Simulation summary

Calculations on Hf6Ir5Ru (P2/m) with DFT-r2SCAN yield an ε_2^inter(3 eV) of 14 and an ε_2^inter(5 eV) of 14.